Calculated properties

crystal & symmetry & system & theory & remark & work function Φ [eV] \\
\hline
V4SbSe8 & F-43m & (001) face, 15.3 Å slab & HISS & doubtful: this k-mesh is coarse for a metal & 5.52 \\